Sc2CuAl3 [Cm], on the lattice of Y2CuAl3; HSE12s; theoretical band gap: 0.0 eV
TiNbCr4 [No. 216]; DFT (r2SCAN); volume: 13 Å3/atom